First-principles data

Formula  Symmetry  Case  Method  Magnetization M [μB/atom]
VTl2F4  I4/mmm  -2% biaxial strain in the (110) plane  PBEsol  0.4